Computed values

[DFT-LDA] ordered W0.5Mo0.5Se0.5Te1.5 (No. 156), neutral interstitial lithium (Li(i)), supercell of 24 atoms (remark: doubtful): net magnetic moment of the simulation cell (spin only) = 0.217 μ_B, maximum local spin moment = 0.059 μ_B
[r2SCAN meta-GGA] ordered PbTe0.25S0.75 (No. 221): atomic volume = 28.8 Å³ per atom